First-principles data

formula  symmetry  theory  remark  excess enthalpy over a mechanical mixture of Cm Ga₃AlO₆ and Cm Ga₃InO₆ [meV atom⁻¹]
triclinic Ga₆AlInO₁₂  No. 1  MACE-MPA-0 (machine-learned potential)  doubtful: the cell and its end members may not have kept one structure  -2.634